[RPBE ΔSCF on r²SCAN+rVV10 geometries] bare Pd(111), surface Pd atom (bonded to H and 9 Pd, and to Si of the adsorbate; 0.1 Å above the adsorbate-free surface's top heavy atom) beside reacted SiHCl3 (split into Cl3Si (on Pd) and H (on Pd)), coverage 0.95 per nm² (remark: its lab check passed, but had no case like this; other products may be lower): Pd 3d5/2 binding energy (referenced to the Fermi level, calibrated to one measured line) = 335.45 eV, Pd 3d5/2 binding energy shift relative to the substrate peak = 0.37 eV